| Formula | Space group | Case | Method | Bader charge on Pt [e] | Magnetic moment on the Pt atom [μB] | Defect relaxation volume [Å3] | d<sub>min</sub>(Pt-Si) [Å] | d<sub>min</sub>(Pt-Ti) [Å] |
|---|---|---|---|---|---|---|---|---|
| Ti<sub>3</sub>SiC<sub>2</sub> | P6<sub>3</sub>/mmc, No. 194 | Pt at an interstitial site (Pt<sub>i</sub>) | r2SCAN | -2.01 | 0 | 14.3 | 2.31 | 2.52 |